DFT results

Within r2SCAN+rVV10, Mn<sub>2</sub>Au<sub>3</sub>Sb<sub>3</sub> [P1] is found to have a total magnetic moment per atom of 0.00 μ_B/atom.
Within r2SCAN+rVV10, Hf<sub>2</sub>Si<sub>3</sub>Bi<sub>2</sub> [P2<sub>1</sub>/c] is found to have a total magnetic moment per atom of 0.00 μ_B/atom.
Within r2SCAN, Mn6AlGe [P4/mmm] is found to have a ρ of 6.79 g/cc, an energy above the lowest-energy combination of other phases of -9 meV atom⁻¹, a cohesive energy per atom of 3.53 eV/atom and an electronic density of states at the Fermi level N(E<sub>F</sub>) of 0.46 per eV per atom.
Within r2SCAN, Cs<sub>2</sub>NiAs<sub>2</sub> [Cmcm] is found to have a computed band gap of 0.00 eV.
Within r2SCAN+U, NiCrRhO4 [Imma] is found to have a maximum local magnetic moment of 2.43 μ_B, a μ<sub>0M</sub> of 0.16 T and a magnetic energy difference ΔE = E<sub>other</sub> − E<sub>FM</sub> (lowest-energy other order) of -35 meV per magnetic atom.
B3 magnesium oxide was studied in r2SCAN, where its total magnetic moment per atom equals 0.00 μ_B/atom.
Within r2SCAN+rVV10, CoGeNS<sub>2</sub> [C2/m] is found to have a computed band gap of 0.62 eV.
BeGaSiP3 [I-42d] was studied in r2SCAN+rVV10, where its formation energy from the elements equals -0.46 eV/atom.
Within r2SCAN, GeMoO<sub>5</sub> [Ima2] is found to have a total magnetic moment per atom of 0.00 μ_B/atom.
Within r2SCAN+rVV10, GeNb<sub>2</sub>MoO<sub>10</sub> [P-4] is found to have a total magnetic moment per atom of 0.00 μ_B/atom.
FePd<sub>3</sub>Ga<sub>4</sub> [R3] was studied in r2SCAN, where its average volume per atom equals 14.5 A^3/atom.
Hf2SnO6 [P21/c] was studied in r2SCAN+rVV10, where its average volume per atom equals 11.7 A^3/atom.
Within a learned potential, on a structure that the potential relaxed and DFT didn't, Sr3C4Te [P-1] is found to have a V<sub>MLIP</sub> (MLIP-relaxed geometry, not DFT-relaxed) of 23.36 A^3/atom, a MLFF formation energy E<sub>form</sub> of the MLFF-optimised structure without DFT re-optimisation of -0.615 eV/atom and a MLIP energy above competing phases (MLIP-relaxed structure, no DFT relaxation) of 38 meV atom⁻¹.
Within r2SCAN+U, Cr3Ti5O16 [Cm] is found to have a total magnetic moment per atom of 0.25 μ_B/atom.
WCo<sub>5</sub>Ir<sub>2</sub>B<sub>2</sub> [C2/m] was studied in r2SCAN, where its computed band gap equals 0.00 eV.
Ra<sub>2</sub>Ba<sub>4</sub>Au<sub>3</sub>Sb<sub>3</sub> [P-3m1] was studied in r2SCAN, where its ε<sub>elec</sub> from r2SCAN equals 14.76.
MgHfIrAl [F-43m] was studied in r2SCAN, where its ρ equals 10.80 g/cc, its energy above the lowest-energy combination of other phases equals 53 meV atom⁻¹ and its cohesive energy per atom equals 5.43 eV/atom.
Within r2SCAN, Zn4MoO7 [R3] is found to have a total magnetic moment per atom of 0.00 μ_B/atom.
La2FeTiAsN3 [P4/nmm] was studied in r2SCAN, where its ρ equals 6.45 g/cc, its energy above the lowest-energy combination of other phases equals -39 meV atom⁻¹ and its cohesive energy per atom equals 5.80 eV/atom.
Within r2SCAN, Ba<sub>3</sub>BiSnO<sub>4</sub> [P1] is found to have a ρ of 5.87 g/cc, an energy above the lowest-energy combination of other phases of 171 meV atom⁻¹ and a cohesive energy per atom of 4.67 eV/atom.
Be<sub>3</sub>WO<sub>6</sub> [R3] was studied in r2SCAN, where its average volume per atom equals 9.1 A^3/atom.
Within r2SCAN+U, ferric oxide (Fe<sub>2</sub>O<sub>3</sub>) [Cmc2<sub>1</sub>] is found to have a largest altermagnetic band splitting of 0.17 eV, an average altermagnetic (AM) splitting of opposite-spin bands of 0.024 eV and an E(lowest non-altermagnetic order) − E(lowest altermagnetic order) of 4.6 meV per magnetic atom.
Within r2SCAN+U, Mg<sub>7</sub>MnV<sub>2</sub>O<sub>10</sub> [C2/m] is found to have a ρ of 4.20 g/cc and an energy above the lowest-energy combination of other phases of 23 meV atom⁻¹.
Li<sub>4</sub>Mn<sub>3</sub>Sn<sub>2</sub>O<sub>9</sub> [P6<sub>3</sub>cm] was studied in HSE06, where its formation energy from the elements equals -1.88 eV/atom.
TiInC [Pmmn] was studied in r2SCAN, where its total magnetic moment per atom equals 0.00 μ_B/atom.
Within r2SCAN+U, NaCu3Mg2Ru2O12 [Pn-3] is found to have a modulus of elasticity in shear of 93 GPa and a Young's modulus of 238 GPa.
Within PBEsol+DMFT at 600 K with no U on the anions, Cu<sub>7</sub>MgRh<sub>6</sub>O<sub>14</sub> [R-3] (double counting: following, bands: pbesol, kelvin: 600) is found to have a minimum of the magnetic-ion character at the VBM and at the CBM (DMFT, 0 if gapless or if the gap is set by a wide band) of 0.00 %.
CuBi [Pmma] was studied in PBEsol, where its electron-phonon-coupling-weighted log-average phonon energy equals 6.4 meV, its defect-free London length λ<sub>L</sub> equals 50 nm, its intrinsic coherence length ξ<sub>0</sub> equals 766 nm, its superconducting gap anisotropy on the Fermi surface equals 64 % and its λ⟨ω²⟩ equals 40 meV².
CaMn<sub>3</sub>O<sub>4</sub> [P6<sub>3</sub>mc] was studied in r2SCAN, where its total magnetic moment per atom equals 0.00 μ_B/atom.
Within r2SCAN+rVV10, PtGaTaTe<sub>5</sub> [P-3m1] (remark: the magnetic order is undecided) is found to have a maximum local magnetic moment of 0.37 μ_B, a μ<sub>0M</sub> of 0.00 T, a modulus of the electron spin polarization P(E<sub>F</sub>) of 0.00 % and a magnetic energy difference ΔE = E<sub>other</sub> − E<sub>FM</sub> (lowest-energy other order) of 0.0 meV per magnetic atom.
MgRu<sub>2</sub>Se<sub>5</sub> [P6<sub>3</sub>/mmc] was studied in r2SCAN+rVV10, where its average volume per atom equals 20.1 A^3/atom.
Within HSE06, Bi<sub>2</sub>S<sub>6</sub>O<sub>21</sub> [P-1] is found to have a computed direct gap E<sub>g</sub>^dir of 6.06 eV.